DFT results

Within LDA, In2S2Se (R-3m) is found to have a calculated energy band gap of 0.3 eV.